With GFN1-xTB (tight binding), we obtain for Al4As3P in P-43m an incompressibility of 69 GPa.